DFT results

Calculations on cubic TiNbZn4 (F-43m, #216) with r2SCAN meta-GGA yield a density of states N(E) averaged over approximately E_F ± 0.4 eV of 0.935 states/eV per atom.
With HISS, we obtain for tetragonal Mg2Ir5AlB2 (P4/mbm, #127) a density of states N(E) averaged over approximately E_F ± 0.4 eV of 0.190 states/eV per atom.
With r2SCAN meta-GGA, we obtain for hexagonal CaZr3N4 (P63/mmc, #194) a density of states N(E) averaged over approximately E_F ± 0.4 eV of 0.250 states/eV per atom.
With DFT (PBEsol), we obtain for the point defect Sn_{In} (site 2 of 2) in trigonal Y9In3N2 (P-3m1, #164) (1-in-6 replacement) a density of states N(E) averaged over approximately E_F ± 0.4 eV of 0.697 states/eV per atom.